Calculated properties

[PBE surface energies in the Wulff construction] RhMg (B₂) system at a degree of Mg richness of 0.8: area fraction of {100} facets = 100 %
[PBE surface energies in the Wulff construction] Al₃Sc (L12, Sc richness 0.3): area fraction of {100} facets = 29.2 %, proportion of the predominant facets = 45.0 %